At the r2SCAN level, monoclinic Zr4NbWN6 (Pm, no. 6) shows a shear modulus of 163 GPa and a Young's modulus of 411 GPa.
According to r²SCAN+rVV10, trigonal Sc7Zr3S12 (P-3, no. 147) has a shear modulus of 50 GPa and a Young's modulus of 127 GPa.